crystal, system, theory, remark, result
α-gallium mononitride, "Mg-for-Ga substitution (Mg_{Ga}), charge -1, C3v symmetry, local vibrational mode: the 2nd highest of 2, in a phonon gap", PBEsol at r2SCAN's lattice, "its lab check passed, but had no case like this", harmonic vibrational frequency 355 cm^-1
the reaction BH2OC(CH3)(CHC(CH3)(O))* → acac* + BH2* on Rh(100), acac: acetylacetonate, r2SCAN+rVV10//rev-vdW-DF2, "not checked against measurements; a lower, chelated state may have been missed", "energy change of the surface reaction, each species adsorbed on its own -0.66 eV"